interstitial H in amorphous Sn-Zn-O with an Sn/Zn atomic ratio of 2/1, mean over sites by DD-PBE0 (remark: a learned potential made the glass; leaves out levels buried in the valence band, so may be too shallow) => occupied Kohn-Sham level of H relative to the CBM, charge state -1 -2.56 eV
interstitial H in amorphous In-Sb-O with an In/Sb atomic ratio of 5/1, mean over sites by HSE06 (relaxed in HSE06) (remark: a learned potential made the glass; probably too shallow; leaves out levels buried in the valence band, so may be too shallow) => occupied Kohn-Sham level of H relative to the CBM, charge state -1 -1.75 eV